Computed values

chalcopyrite lithium selenoindate by r2SCAN+rVV10 → rigidity modulus 15 GPa, E 39 GPa
monoclinic YFeInO4 (space group Cm) by r2SCAN+U → rigidity modulus 44 GPa, E 119 GPa
orthorhombic dilithium selenide (space group Pnma) by r²SCAN → rigidity modulus 17 GPa, E 45 GPa
cubic Hf3Sb (space group Pm-3n) by r²SCAN → rigidity modulus 30.6 GPa, E 84.5 GPa
orthorhombic diiron triselenide (space group Cmc21) by r²SCAN → rigidity modulus 14 GPa, E 36 GPa
orthorhombic divanadium pentoxide (space group Pnma) by r2SCAN+rVV10 → rigidity modulus 36 GPa, E 88 GPa
Hf4CoC2 (space group Cmcm) by r²SCAN → rigidity modulus 117 GPa, E 289 GPa
orthorhombic Sc2BiTe (space group Pbcm) by r²SCAN → rigidity modulus 39 GPa, E 98 GPa
MnFe3In3RhO12 (space group P63/mmc) by r2SCAN+U → rigidity modulus 78 GPa, E 206 GPa
monoclinic LuTiO3 (space group Cc) by r2SCAN+U → rigidity modulus 68 GPa, E 180 GPa
GeReO4 (space group Cmmm) by r²SCAN → rigidity modulus 113 GPa, E 296 GPa
Mo2CrB2 (space group P4/mbm) by r²SCAN → rigidity modulus 199 GPa, E 484 GPa
cubic ScVN2 (space group Fd-3m) by r²SCAN → rigidity modulus 180 GPa, E 433 GPa
orthorhombic PaPt3B2 (space group Cmmm) by r²SCAN → rigidity modulus 70 GPa, E 190 GPa
Y3Fe4Ge2Si4 (space group Cmmm) by r²SCAN → rigidity modulus 63 GPa, E 157 GPa
rhombohedral TaW4C5 (space group R3m) by r²SCAN → rigidity modulus 228 GPa, E 571 GPa
orthorhombic yttrium metaborate (space group Ibam) by r²SCAN → rigidity modulus 64 GPa, E 169 GPa
rhombohedral V8WGe (space group R-3m), spin-restricted by r²SCAN → rigidity modulus 54.3 GPa, E 150 GPa
tetragonal CdBeSe2 (space group I-42d) by r2SCAN+rVV10 → rigidity modulus 29 GPa, E 77 GPa
Sc16RuGa6Al9 (space group Fm-3m) by r²SCAN → rigidity modulus 42 GPa, E 108 GPa
TaCoAs2 (space group Pnma) by PBEsol → rigidity modulus 62 GPa, E 164 GPa
Sc2CSe (space group R-3m) by r²SCAN → rigidity modulus 87 GPa, E 211 GPa
MgZn4Fe2O8 (space group R3m) by r2SCAN+U → rigidity modulus 42 GPa, E 114 GPa
PbY2ZrO6 (space group C2) by r²SCAN → rigidity modulus 68 GPa, E 173 GPa